DFT results

RuI2Cl [Amm2] by r2SCAN+rVV10 => 4d-projected electron count per Ru site in the occupied bands 6.9, occupied Ru 4d band center relative to the Fermi level -2.42 eV, 5p-projected electron count per I site in the occupied bands 5.0, occupied I 5p band center relative to the Fermi level -2.72 eV, 3p-projected electron count per Cl site in the occupied bands 5.3, occupied Cl 3p band center relative to the Fermi level -4.01 eV